With ωB97M-V/SMD//B3LYP-D4 with no outer waters and a literature proton hydration energy, we obtain for the acid dissociation [NbO(OH)2(H2O)3]⁺ ⇌ [NbO(OH)3(H2O)2] + H⁺ in water (remark: this method missed its lab check; the method's mean absolute error on like measurements is 4.1 log units) an ionisation constant pKa at 25 °C of -1.3 and a standard reaction Gibbs energy at 25 °C of -7.7 kJ mol⁻¹.

Calculations on an O dangling bond backed by a single Al near the interface of amorphous Al2O3 deposited on monolayer MoS2 (0.3 Å into the a-Al2O3 from interface 2) with HSE06+D3(BJ) (remark: one site in one model; shallow levels aren't counted; a nearby site is lower; a lower state of another sort isn't counted; includes a wider rearrangement of the stack) yield a q_stable at EF = EV(monolayer MoS2) of 1 e and an equilibrium charge state (EF at the 1L-MoS2 CBM) of -1 e.